Q: What does PBEsol (partly with r2SCAN force constants) + T-matrix and Boltzmann transport give for Pb incorporated on the C sublattice (Pb<sub>C</sub>) in 4H-SiC (4H polytype, hexagonal (h) C site, neutral, averaged over directions) (remark: the same calculation in r2SCAN missed its lab check; rough, as it's largely extrapolated to long waves; from a small supercell, whose images affect the defect strongly)?
A: The lattice thermal conductivity at 300 K (1e21 defects/cm³) is 29.5 W/(m K).